Computed values

Task: estimate the DFT (r2SCAN) result for Zr3Te [P2_1/m].
Answer: average Bader volume of Zr 20.8 Å³ and average Bader volume of Te 31.6 Å³

Task: estimate the DFT (r2SCAN) result for Ti3N2S [P63/mmc].
Answer: average Bader volume of Ti 8.4 Å³, average Bader volume of N 11.8 Å³ and average Bader volume of S 18.0 Å³

Task: estimate the DFT (r2SCAN) result for Na3Y(BO3)2 [P2_1/c].
Answer: average Bader volume of Na 8.7 Å³, average Bader volume of Y 12.0 Å³, average Bader volume of B 1.7 Å³ and average Bader volume of O 17.2 Å³

Q: What does DFT (r2SCAN) give for Li8N2Se [I4_1md]?
A: The average Bader volume of Li is 3.4 Å³, the average Bader volume of N is 25.0 Å³ and the average Bader volume of Se is 44.8 Å³.